DFT results

Calculations on EuCdZnP$_{2}$ in No. 156 (-3% biaxial strain in the (11-20) plane) with PW91 yield a total magnetic moment per atom of 1.4 μB per atom.